Calculated properties

| crystal | system | method | remark | net Al gain per ALD cycle at a substrate temperature of 300 °C [atoms/nm²] | net Ni gain per ALD cycle at a substrate temperature of 300 °C [atoms/nm²] | net Al gain per ALD cycle at a substrate temperature of 400 °C [atoms/nm²] | net Ni gain per ALD cycle at a substrate temperature of 400 °C [atoms/nm²] |
|---|---|---|---|---|---|---|---|
| thermal Ni₂Al₃ ALD on Al-terminated Ni₂Al₃(10-11) with the amidinate precursor Ni(Me-amd)2 followed in turn by the co-reactants AlI₃ and H₂ | doses: 10 Pa for 2 s then 100 Pa for 10 s then 100 Pa for 10 s, with 5 s purges, Me-amd: N,N'-dimethylacetamidinate | a mean-field microkinetic model on rev-vdW-DF2 (worse than guessing on published processes) | this model missed its lab check; growth from the precursor alone may be false; the precursor already loosens a ligand as it lands; the model has no sink for the precursor's carbon, so any that stays limits growth; saturation is unsure, as dense layers rebuild the surface; by-products leave only because the model's crowding weakens their binding; self-limited growth, off the film's composition, with solid AlN favoured; not yet steady; growth that counts as self-limited may still rise with the dose | 0.00 | 0.72 | 0.37 | 0.55 |